## B2 MnPd (space group Pm$\bar{3}$m, cubic)
optB88-vdW results
electronic density of states near the Fermi level (within about 0.4 eV): 0.671 states/eV per atom
largest on-site spin moment: 3.827 Bohr magnetons
expt.: MnPd (CuAuI type, P4/mmm): ordered moment = 4.4 μB (for Mn, 298 K, neutron diffraction)

## Ti$_2$Pd$_3$In (space group P$\bar{3}$m1, trigonal)
LDA results
electronic density of states near the Fermi level (within about 0.4 eV): 0.985 states/eV per atom

## SrAgO$_2$ (space group P4/mmm, tetragonal), neutral point defect V$_\text{O}$, 32-atom supercell
HSE06 results
electronic density of states near the Fermi level (within about 0.4 eV): 0.125 states/eV per atom

## Sr$_2$Ag$_5$Ga$_3$ (space group P$\bar{4}$m2, tetragonal), neutral point defect Ga$_\text{Ag}$ (site 2 of 4), 30-atom supercell
HSE06 results
electronic density of states near the Fermi level (within about 0.4 eV): 0.331 states/eV per atom

## Hf5Ta2C7 (space group P-1), neutral Ta-on-Hf antisite (site 2 of 3), 28-atom cell
r2SCAN+SOC results
electronic density of states near the Fermi level (within about 0.4 eV): 0.212 states/eV per atom

## Ti3Ir4In (space group P4/mmm), neutral In vacancy, 32-atom cell
r²SCAN results
electronic density of states near the Fermi level (within about 0.4 eV): 0.544 states/eV per atom

## WCr$_4$Al (space group F$\bar{4}$3m, cubic), point defect Mn$_\text{Cr}$, sublattice concentration 1/16
LDA results
electronic density of states near the Fermi level (within about 0.4 eV): 0.792 states/eV per atom

## TiNbMo14 (space group Cmmm)
PBEsol results
electronic density of states near the Fermi level (within about 0.4 eV): 0.564 states/eV per atom

## ZrCo3B2 (space group R-3m)
PBEsol results
electronic density of states near the Fermi level (within about 0.4 eV): 0.560 states/eV per atom

## EuGe2-type BaSi$_2$, neutral point defect C$_\text{i}$, 27-atom supercell
r2SCAN+D4 results
electronic density of states near the Fermi level (within about 0.4 eV): 0.336 states/eV per atom

## CuGa$_4$Al (space group I4/mcm, tetragonal), point defect In$_\text{Al}$, sublattice concentration 1/4
BEEF-vdW results
electronic density of states near the Fermi level (within about 0.4 eV): 0.319 states/eV per atom

## In$_4$Sn$_5$ (space group I4/mmm, tetragonal), point defect Ga$_\text{Sn}$ (next to 8 In and 4 Sn), sublattice concentration 1/15
PBEsol results
remark: doubtful
electronic density of states near the Fermi level (within about 0.4 eV): 0.460 states/eV per atom